DFT results

Task: estimate the r²SCAN result for orthorhombic Lu₂AlSi₂ (Immm, No. 71) (keeping the Hf₂AlSi₂ lattice).
Answer: electron-phonon coupling constant λ 0.283 and electrons' mean free path at 300 K 10.70 nm

Q: What does r²SCAN give for TaTiCN (Pmn21)?
A: The electron-phonon coupling constant λ is 0.393 and the electrons' mean free path at 300 K is 6.574 nm.

Task: estimate the r²SCAN result for cubic TaW₂Ru (F-43m, No. 216) (remark: doubtful: two programs disagree under PBEsol).
Answer: electron-phonon coupling constant λ 0.799

Q: What does r²SCAN give for orthorhombic RhGe₂ (Pnnm, No. 58)?
A: The electron-phonon coupling constant λ is 0.542 and the electrons' mean free path at 300 K is 5.502 nm.

Task: estimate the r²SCAN result for cubic Nb₃Pd (Pm-3n, No. 223) (remark: doubtful).
Answer: electron-phonon coupling constant λ 1.785 and electrons' mean free path at 300 K 1.013 nm

Task: estimate the r²SCAN result for cubic ScNi₂In (Fm-3m, No. 225).
Answer: electron-phonon coupling constant λ 0.334 and electrons' mean free path at 300 K 6.874 nm

Q: What does PBEsol give for orthorhombic TaRu (Pnma, No. 62)?
A: The electron-phonon coupling constant λ is 0.863 and the electrons' mean free path at 300 K is 2.442 nm.

Q: What does r²SCAN give for TaVB4 (Immm)?
A: The electron-phonon coupling constant λ is 0.546 and the electrons' mean free path at 300 K is 5.727 nm.